When iron at the titanium position in rutile TiO2 (spin magnetic moments of 3 and 4 μB in charge states +1 and 0, respectively) is calculated with HSE (remark: one charge is never the lowest (negative U); the spin is unsure; a lower electronic state was found; depends on the cell's size; such values missed their lab check), the energy of the effective phonon mode at charge +1, 1D configuration coordinate for the +1/0 transition is 29 meV, the energy released on relaxing charge state 0 from the equilibrium geometry of charge state +1 to its own is 1.28 eV, the mean number of phonons emitted (Huang–Rhys factor) on relaxing in charge state 0 from the charge +1 geometry is 34, the energy of the effective phonon mode at charge 0, 1D configuration coordinate for the +1/0 transition is 33 meV and the luminescence band width at 0 K for capture of an electron by the defect with charge +1 is 0.56 eV.

When a vacancy–aluminum defect pair (V_In–Al_Zn) in ZnGaInO4 (P2/m, monoclinic) (cation-ordered model, 6-fold O-coordinated In site, mean neighbour distance 2.19 Å, spin moment 1 μB at charge -1 and 0 μB at charge -2) is calculated with r²SCAN (remark: such values missed their lab check), the energy of the effective phonon mode at charge -1, 1D configuration coordinate for the -1/-2 transition is 23 meV, the energy released on relaxing charge state -2 from the equilibrium geometry of charge state -1 to its own is 0.57 eV, the mean number of phonons emitted (Huang–Rhys factor) on relaxing in charge state -2 from the charge -1 geometry is 13, the energy of the effective phonon mode at charge -2, 1D configuration coordinate for the -1/-2 transition is 33 meV and the luminescence band width at 0 K for capture of an electron by the defect with charge -1 is 0.42 eV.